{"compound": "Zn3NbHf2", "space_group": "P4/mmm, tetragonal", "method": "r2SCAN meta-GGA", "energy of formation [eV/atom]": -0.14}